Formula	Space group	Case	Method	Remark	Result
CdS (cadmium sulfide)	#216	1/2[1-10](110) slip	LDA on r²SCAN geometries	not checked against measurements	unstable stacking-fault energy, relaxed only along the normal 668 mJ/m²
pristine surface of amorphous InGaZnO4	-	C atom (in CH3; bonded to 3 H, and to 2 Zn of the surface) of the adsorbed product of the step AlMe2* → AlMe* + Me* (earlier: AlMe3 monomer dissociates at its bond to Me), coverage 0.86 per nm²	PBEsol ΔSCF on r²SCAN+rVV10 geometries	not checked against measurements; one small patch, and a learned potential made the glass; the product may have lower forms	shift in C 1s binding energy from that of C bonded to 3 H and Al in gaseous trimethylaluminum (TMA) 0.54 eV
a free-standing (100) film of 3 cation layers cut from antipolar orthorhombic (Pbca) ZrO2	-	indexed on a 10.1 × 5.3 × 5.1 Å cell, bare	r²SCAN+rVV10	not checked against measurements	bulk energy of the parent phase with respect to monoclinic P21/c bulk 21.0 meV per cation
silicon (100) surface in the 2×1 reconstruction with one hydrogen atom bonded to each dimer atom	-	surface Si atom (bonded to H and 2 Si, and to O of the adsorbate; 0.1 Å above the adsorbate-free surface's top heavy atom) beside reacted Co(CO)3(NO) (inserted into a surface Si-Si bond), coverage 0.85 per nm²	r²SCAN+rVV10	other products may be lower	silicon–hydrogen bond length 1.49 Å; smallest bonded Si–Si distance 2.33 Å; length of the longest silicon–silicon bond 2.36 Å; Si–O(ads) bond length 1.69 Å
reaction ring-C6* → chain-C6* on Ni/Si-terminated NiSi(111)	-	chain-C6: a chain of bare carbon atoms, ring-C6: a ring of bare carbon atoms	rev-vdW-DF2	the surface itself rearranges	carbon–carbon distance in the transition structure (bond being broken) 2.32 Å; TS imaginary mode frequency with a frozen slab (absolute value) 210 cm-1; transition-state net Bader charge of the adsorbate -3.07 e; zero-point vibrational energy correction to the forward reaction barrier -0.10 eV
missing oxygen atom in amorphous In-Ga-Zn oxide with In, Ga and Zn in the atomic ratio 1:1:2	-	mean over O sites bonded to 1 In + 2 Zn	DFT (r2SCAN)	a learned potential made the glass; not checked against measurements	energy relative to the average O site, charge +2 -0.33 eV
CHNH2* → NH2* + CH* on the Si-terminated C49-TiSi2(021) surface (a < c < b)	-	-	r²SCAN+rVV10//rev-vdW-DF2	not checked against measurements	ΔEr (each adsorbed species calculated separately) -1.84 eV
3-layer stack of WSi2N4 in AbBcBbA BcCaCcB CbBaBbC stacking	-	sites lettered from the bottom, anions in capitals	rev-vdW-DF2	not checked against measurements	VBM relative to the vacuum level above -5.204 eV; conduction-band minimum (CBM) measured from the upper-surface vacuum level -3.277 eV
V_O near the GeO2/Ge(001) interface	-	0.6 Å into the amorphous GeO2 from interface 1, total charge 0, reaction: Ge-Ge + H2O → Ge-OH + H-Ge	RPBE	one path at one site in one model; an end point may not be fully relaxed; may include a change elsewhere in the stack; the path dips below its start; not checked against measurements	activation energy of the forward reaction 0.44 eV; energy of the final state relative to the initial state -0.41 eV
amorphous In-Ga oxide (In:Ga = 3:1)	-	In atom (bonded to 6 O; 2.62 Å from the defect) at an O vacancy holding two H (charge +2; as one H on metal and a hydroxyl; the missing O was bonded to 2 In and 2 Ga; nearest metals Ga at 2.0 Å, In at 2.2 Å, Ga at 2.2 Å, In at 2.7 Å and Ga at 3.4 Å)	HSE06 on r²SCAN geometries	such values missed their lab check, which had only other elements; a learned potential made the glass	quadrupole coupling constant C_Q of ¹¹⁵In 198 MHz
balanced reaction Mo(CH2CHCHCH2)3(g) + 6 N2H4(g) ⟶ Mo(s) + 15 H2(g) + 12 HCN(g)	-	-	ωB97M(2) with measured sublimation enthalpies	the same calculation in ωB97M-V missed its lab check	ΔH_298K for the reaction 7.52 eV
HF-adsorbed GaN(10-10) (surface density 3.0 HF nm⁻², no preadsorbed species)	-	0.99 nm² cell	HSE06//r²SCAN+rVV10	-	change in vacuum level on surface modification, aligned to the potential in the slab interior 1.28 eV